Calculated properties

(101) surface of α-cristobalite SiO2 with 4.9 Q³ silanols/nm², band of the Si-O stretch of O bonded to Si and Y (the higher in wavenumber of 2 such; one mode per cell) at the reacting site before the step Y-O-H* + HfCl4 → Y-O-HfCl3* + HCl (earlier: YCp3 binds at O-H and loses Cp as CpH, then H2O replaces the grafted group's Cp with OH, releasing CpH (twice)), 1.6 nm² surface cell by PBEsol (remark: not checked against measurements; one OH had gained or lost an atom beforehand, which the equation doesn't show) => I_IR per cell (E ⊥ surface) 350 km/mol
clean Si(001)-(2×1) surface, band of the C-Si stretch of SiH3 bonded to C (mixed with the skeletal bend at C bonded to four Si; one mode per cell) at the reacting site after the step SiH4(g) → SiH3* + H* (at the two atoms of one dimer (bare Si and bare C)), 2.4 nm² surface cell by PBEsol (remark: not checked against measurements; another conformer than in r2SCAN+rVV10; the product may have lower forms; rough, from few k-points) => IR intensity per cell summed over both in-plane directions 170 km/mol
β-Si3N4(0001) with surface densities of 6.0 nm⁻² for NH2 and 6.0 nm⁻² for NH, band of the symmetric C-H stretch of CH3 bonded to C (2 modes per cell) at the reacting site before the step N-Hf(NH2)(NEtMe)2* + NH3 → N-Hf(NH2)2(NEtMe)* + HNEtMe (earlier: Hf(NEtMe)4 binds at N-H and loses NEtMe as HNEtMe, then NH3 replaces the grafted group's NEtMe with NH2, releasing HNEtMe), 1.5 nm² surface cell by rev-vdW-DF2 (remark: not checked against measurements) => I_IR per cell (E ⊥ surface) 1.3 km/mol